First-principles data

crystal  case  method  remark  dissociation energy at 0 K [eV]
unimolecular decomposition WOF4⁻ → O⁻ + WF4 in vacuum  -  ωB97M-V//ωB97X-D3(BJ)  not checked against measurements  7.90
gas-phase dissociation BMe3(NH3)⁺ → BMe3 + NH3⁺  -  ωB97M-V//ωB97X-D3(BJ)  not checked against measurements  2.19
the gas-phase dissociation SiMeF⁻ → SiMe⁻ + F  -  ωB97M-V//ωB97X-D3(BJ)  not checked against measurements  5.95
formation of the F⁺ fragment ion from gaseous FeOF2⁺ by neutral loss of FeOF  -  ωB97M-V//ωB97X-D3(BJ)  not checked against measurements; the double hybrid and the other functionals disagree; a ground state's spin is unsure; spin-contaminated  9.14
the gas-phase dissociation Nb(NtBu)Br2⁻ → Nb(NtBu)Br + Br⁻  -  ωB97M-V//ωB97X-D3(BJ)  not checked against measurements  2.86
the gas-phase dissociation RhCl(CO)2⁻ → RhCl(CO)⁻ + CO  -  ωB97M-V//ωB97X-D3(BJ)  not checked against measurements  1.09
formation of the I⁺ fragment ion from gaseous YI3⁺ by neutral loss of YI2  -  ωB97M-V//ωB97X-D3(BJ)  not checked against measurements; includes a large, rough spin-orbit shift  5.10
LiF⁺ → F⁺ + Li (gas phase)  -  ωB97M-V//ωB97X-D3(BJ)  not checked against measurements  12.35
formation of the O⁺ fragment ion from gaseous GeOBr2⁺ by neutral loss of GeBr2  -  ωB97M-V//ωB97X-D3(BJ)  not checked against measurements  7.08
removal of one neutral oxygen atom from IrO2Br2⁺ in vacuum to leave IrOBr2⁺  -  ωB97M-V//ωB97X-D3(BJ)  not checked against measurements; unsure, as CCSD(T) disagrees  2.83
gas-phase dissociation GeCl3(Me-amd)⁻ → GeCl3⁻ + Me-amd  Me-amd: N,N'-dimethylacetamidinato  ωB97M-V//ωB97X-D3(BJ)  not checked against measurements  0.65
gas-phase dissociation NiMe2⁻ → NiMe + CH3⁻  -  ωB97M-V//ωB97X-D3(BJ)  not checked against measurements  3.37
unimolecular decomposition MoHCl⁻ → H⁻ + MoCl in vacuum  -  ωB97M-V//ωB97X-D3(BJ)  not checked against measurements  3.46
formation of the F⁺ fragment ion from gaseous SbF4⁺ by neutral loss of SbF3  -  ωB97M-V//ωB97X-D3(BJ)  not checked against measurements  9.10
the gas-phase dissociation InMe(O2CH)⁺ → InMe⁺ + O2CH  -  ωB97M-V//ωB97X-D3(BJ)  not checked against measurements  3.71
formation of the I⁺ fragment ion from gaseous GeCl2I⁺ by neutral loss of GeCl2  -  ωB97M-V//ωB97X-D3(BJ)  not checked against measurements  2.82
gas-phase dissociation Zr(CH2Ph)Cl3⁺ (rearranged) → Zr(CH2Ph)Cl2 + Cl⁺  -  ωB97M-V//ωB97X-D3(BJ)  not checked against measurements  10.19
unimolecular gas-phase decomposition of the rearranged CoOI2 monocation to CoI2 + O⁺  -  ωB97M-V//ωB97X-D3(BJ)  not checked against measurements  7.21
the gas-phase dissociation RuH2(CO)4⁺ (rearranged) → RuH(CO)4 + H⁺  -  ωB97M-V//ωB97X-D3(BJ)  not checked against measurements  8.57
the gas-phase dissociation P(vinyl)3⁺ → P(vinyl)2⁺ + C2H3  -  ωB97M-V//ωB97X-D3(BJ)  not checked against measurements  2.90
unimolecular decomposition YCl3(C2H4)⁻ → Cl⁻ + YCl2(C2H4) in vacuum  -  ωB97M-V//ωB97X-D3(BJ)  not checked against measurements  3.09
the gas-phase dissociation HfClBr2⁻ → HfClBr + Br⁻  -  ωB97M-V//ωB97X-D3(BJ)  not checked against measurements; spin-contaminated  2.41
the gas-phase dissociation WF5(OiPr)⁺ → WF4(OiPr) + F⁺  -  ωB97M-V//ωB97X-D3(BJ)  not checked against measurements; the ion is at best metastable  11.71
formation of the H⁺ fragment ion from gaseous NbH3⁺ by neutral loss of NbH2  -  ωB97M-V//ωB97X-D3(BJ)  not checked against measurements  8.22